r2SCAN+rVV10 run on Na4AuIBrCl (P2/m), -1.6% uniaxial strain along [001] finished: computed minimum direct energy gap = 2.787 eV